Simulation summary

* amorphous InGaZnO$_4$, O atom (bonded to 2 In and 1 Zn; 3.69 Å from the defect) at an O vacancy (charge 0; the missing O was bonded to 1 In, 1 Ga and 1 Zn; nearest metals Ga at 1.7 Å, Zn at 1.8 Å, In at 2.4 Å, Zn at 3.2 Å and In at 3.4 Å): HSE06 on r2SCAN geometries (remark: such values missed their lab check; a learned potential made the glass) C_Q(¹⁷O) 5.49 MHz